First-principles data

At the MS0 level, Cs2NiBrCl5 (I4mm) (+1.2% biaxial strain in the (001) plane) (remark: doubtful) shows a hole effective mass (harmonic mean over directions) of 2.123 m0.